DFT results

At the r2SCAN+rVV10 level, Co substituting for Mn in Mn2IrN (space group P-6m2) (1 in 18) (remark: doubtful: it includes the strain energy of another functional's geometry) shows a ΔE_sub of 0.8 eV.